Formula  Case  Theory  Remark  Switching barrier from the polar form [meV per 5-atom cell]  E<sub>b</sub> (reversed → polar) [meV per 5-atom cell]
an α-In2Se3-type monolayer of Al2SeTe2 (Se-Al-Te-Al-Te from the bottom)  the polar form is the one with its fourfold metal below, uniform polarization reversal at fixed lattice  r²SCAN+rVV10  not checked against measurements  159.43  77.50
α-In<sub>2</sub>Se<sub>3</sub>-type single layer of AlInS<sub>2</sub>Se whose five atomic planes run S, Al, Se, In, S from the bottom up  whole-cell coherent switching with frozen lattice, polar form: 4-fold metal down  DFT (LDA)  not checked against measurements  20.99  46.47